monoclinic Co2 Fe1 Ru1 Y4 (#6), +1.5% biaxial strain in the (010) plane / PBEsol / longest Fe bond length in the first coordination shell 2.190 Å / ε_zz (z normal to the (010) plane) -1.376 %
orthorhombic Co1 Fe1 Ir2 (#59), +1% biaxial strain in the (001) plane / PBEsol / longest Fe bond length in the first coordination shell 2.682 Å / ε_zz (z normal to the (001) plane) -0.720 %
orthorhombic triiron boride (#62), +1% biaxial strain in the (010) plane / PBEsol / longest Fe bond length in the first coordination shell 2.113 Å / ε_zz (z normal to the (010) plane) -0.787 %
monoclinic Fe1 Sb1 Te1 (#14), +1.5% uniaxial strain along [100] / HSE06 / longest Fe bond length in the first coordination shell 2.619 Å / average transverse strain -0.282 %
marcasite iron disulphide (#58), +2.4% uniaxial strain along [010] / r2SCAN / longest Fe bond length in the first coordination shell 2.271 Å / average transverse strain -0.186 %
C5FeS5 (C2/c), at 6 GPa / r2SCAN+rVV10 / longest Fe bond length in the first coordination shell 1.775 Å / ΔV/V -24.97 %
post-perovskite iron sesquioxide, -2.4% biaxial strain in the (001) plane / r2SCAN / longest Fe bond length in the first coordination shell 2.678 Å / ε_zz (z normal to the (001) plane) 3.414 %
orthorhombic Co1 Fe1 Ni1 Pt1 (#47), +0.5% biaxial strain in the (001) plane / PBEsol / longest Fe bond length in the first coordination shell 2.578 Å / ε_zz (z normal to the (001) plane) -0.514 %